First-principles data

compound & case & theory & remark & isotropic ²⁷Al hyperfine coupling a [MHz] & axial ²⁷Al hyperfine coupling b (A∥ = a + 2b) [MHz] \\
\hline
sapphire (alumina) & Y–Zr complex (Y$_\text{Al}$–Zr$_\text{Al}$), charge -1, spin 1, about C1 symmetry, nucleus: Al with 6 O at 1.74 to 2.04 Å, 3.31 Å from the atom with the most spin & HSE06 & the isotropic part lacks core polarization & 13.8 & 0.78 \\